Within rev-vdW-DF2//r²SCAN+rVV10, the ligand transfer F* + AlCl(CH3)2 → Cl* + AlF(CH3)2, which hands Cl to a top Cd atom (originally bonded to 7 F) on CdF2 surface with (111) orientation (simulation cell with a 1.50 nm² cross-section parallel to the surface) (remark: not checked against measurements) is found to have an adsorption energy of the unreacted molecule (negative = exothermic) of -1.71 eV and a reaction energy from the separated reactants to the separated products of -0.98 eV.
Within r²SCAN+rVV10, the reaction O-H* + Ga2Cl6 → O-Ga2Cl5* + HCl (first ligand exchange) on hydroxylated α-Al2O3(0001), with 15.3 bridging OH per nm² (1.37 nm² cell) (remark: not checked against measurements; a bond of the adsorbed molecule has already changed) is found to have a precursor-state adsorption energy before reaction (negative = bound) of -2.47 eV.
Within rev-vdW-DF2//r²SCAN+rVV10, the reaction H2S → SH* + H* (dissociative adsorption) on unpassivated TiN(100) surface (cell cross-section 1.16 nm² parallel to the surface) (remark: not checked against measurements; its electronic state is in doubt) is found to have a precursor-state adsorption energy before reaction (negative = bound) of -0.52 eV and an overall reaction energy, from the separated reactants to the product of -0.63 eV.
Within HSE06-D3(BJ)//r²SCAN+rVV10 with a ωB97M-V cluster correction, the etch step (*Si)3SiH + NF2(g) → (*Si)3Si• + NHF2(g) (NF2• taking H) on Si(111), with one H on each top Si atom (1.15 nm² cell) (remark: not checked against measurements) is found to have an adsorption energy of the pre-reaction complex (negative if exothermic) of -0.10 eV, a reaction energy from separated reactants to separated products of 0.15 eV, an energy of the adsorbed products relative to the separated reactants of -0.01 eV and a desorption energy E_des of the volatile product of 0.16 eV.
Within RPBE//r²SCAN+rVV10, the reaction O-InCl2* + Sb(SiMe3)3 → O-InCl(Sb(SiMe3)2)* + SiMe3Cl (ligand swap with a co-reactant; following O-H* + InCl3 → O-InCl2* + HCl; the grafted In is bonded to one O and one OH of the surface) on α-cristobalite SiO2(101) surface with a single-silanol density of 4.9 nm⁻² (cell cross-section 1.63 nm² parallel to the surface) (remark: not checked against measurements) is found to have a precursor-state adsorption energy before reaction (negative = bound) of -0.32 eV, a reaction energy from separated reactants to separated products of -0.80 eV, a reaction energy ΔE, separated reactants → adsorbed products (before desorption) of -0.60 eV and a desorption energy E_des (gaseous product) of -0.20 eV.
The ligand transfer F* + AlCl(CH3)2 → Cl* + AlF(CH3)2, which hands Cl to a top Al atom (originally bonded to 5 F; already with 2 Cl in place of as many F) on α-AlF3(01-12), five-coordinated site (simulation cell with a 1.92 nm² cross-section parallel to the surface) was studied in r²SCAN+rVV10 (remark: not checked against measurements), where its adsorption energy of the unreacted molecule (negative = exothermic) equals -2.25 eV.
The etch step (*N)2(*NH)Si(CH3) + H2O(g) → (*N)2(*NH)Si(OH) + CH4(g) (H2O replacing CH3) on β-Si3N4(0001) with 6.0 NH2 and 6.0 NH per nm² (1.50 nm² cell) was studied in rev-vdW-DF2//r²SCAN+rVV10 (remark: not checked against measurements), where its adsorption energy of the pre-reaction complex (negative if exothermic) equals -0.47 eV, its reaction energy from separated reactants to separated products equals -1.50 eV, its energy of the adsorbed products relative to the separated reactants equals -1.63 eV and its desorption energy E_des of the volatile product equals 0.13 eV.
Within rev-vdW-DF2//r²SCAN+rVV10, the reaction SnCl2(g) → SnCl2* (addition to dangling bonds; the Sn atom bridges the two sites) at neighbouring atoms of two dimers in one row (bare Ge and bare Ge) on bare germanium (001) wafer surface, 2×1 reconstructed (cell cross-section 2.56 nm² parallel to the surface) (remark: not checked against measurements; one of the step's bonds has already formed) is found to have a precursor-state adsorption energy before reaction (negative = bound) of -1.81 eV.
Within rev-vdW-DF2//r²SCAN+rVV10, the reaction SiH3(NiPr2) → SiH3* + NiPr2* (dissociative adsorption) on bare monoclinic HfO2(-111) (1.31 nm² cell) (remark: not checked against measurements) is found to have an energy of adsorption of the unreacted species (exothermic taken as negative) of -1.14 eV, a ΔE from reactants at infinite separation to product of -1.10 eV and a ΔE_rxn relative to the separated reactants, best site found of -1.33 eV.
Within HSE06-D3(BJ)//r²SCAN+rVV10, the reaction P(SiH3)3(g) + Cl* → P(SiH3)2* + SiH3Cl(g) (exchange with a surface group; the two bonds swap partners) at a surface Sn atom next to Ge on Cl-covered Ge(001)-2×1 (2.56 nm² cell) (remark: not checked against measurements) is found to have a precursor-state adsorption energy before reaction (negative = bound) of -0.78 eV, a reaction energy from separated reactants to separated products of -0.61 eV, a reaction energy ΔE, separated reactants → adsorbed products (before desorption) of -0.78 eV and a desorption energy E_des (gaseous product) of 0.16 eV.
Within RPBE//r²SCAN+rVV10, the reaction H2(g) + CH3* → H* + CH4(g) (exchange with a surface group; the molecule's H atom bonds to the surface group's C atom, and the rest of the molecule stays on the surface) at a surface Ga atom on (110) face of GaP, otherwise bare (H adsorbed on a neighboring P atom, simulation cell of 1.25 nm²) (remark: not checked against measurements; a state may be no true minimum) is found to have an energy of adsorption of the unreacted species (exothermic taken as negative) of 0.06 eV.
The reaction Ga(CH3)3(g) → Ga(CH3)2* + CH3* (dissociative adsorption; Ga(CH3)2 goes to the As atom and CH3 to the Ga atom) at two bonded surface atoms (bare Ga and bare As) on pristine GaAs(110) surface with −1.5% strain applied in the surface plane (cell cross-section 1.31 nm² parallel to the surface) was studied in ωB97M-V//r²SCAN+rVV10 (remark: not checked against measurements), where its precursor-state adsorption energy before reaction (negative = bound) equals -0.96 eV and its overall reaction energy, from the separated reactants to the product equals -1.44 eV.